Simulation summary

## HfZrB4 (Pmma), 2 + 2 superlattice
PBEsol results
bulk elastic modulus: 256 GPa

## Sc2Ti2O7 (No. 12), keeping the Sc2Si2O7 lattice
evGW0@PBEsol results
theoretical E_g^dir: 6.296 eV

## Cs5AuO2S (No. 123)
DD-r2SCANH results
theoretical band gap E_g: 3.52 eV

## W3MoSi2C6 (P3m1)
r²SCAN results
enthalpy of formation: 0.31 eV atom⁻¹

## Ge3Si6C (No. 8), uniaxially strained by -1.5% along [001]
r2SCAN+rVV10 results
atomic volume: 18.5 Å^3/atom

## Cd2SnGeAs4 (No. 121)
HSE06 results
average DOS within approximately ±0.2 eV of the Fermi level: 0.017 states/eV per atom

## PbHfO3 (No. 160), -0.75% (0001) biaxial strain
PET-OMat-S+D3(BJ) (machine-learned potential) results
elastic strain energy: 1.437 meV per atom
average in-plane stress (tensile positive): -2.164 GPa

## Sn3GeRuP4 (P1)
LAK results
hole conductivity effective mass (directional harmonic mean): 1.305 mₑ

## NaGeP (No. 156)
MS2 results
hole conductivity effective mass (directional harmonic mean): 0.521 mₑ

## Sr3OSe2 (P-3m1)
DD-r2SCANH results
theoretical band gap E_g: 3.61 eV

## ScInN2 (R3m)
rSCAN results
theoretical E_g^dir: 1.655 eV

## LiIrTe2 (No. 194)
vdW-DF3-opt2 results
remark: doubtful: the gap is so narrow that the bands may be inverted
electron effective mass m*: 0.47 mₑ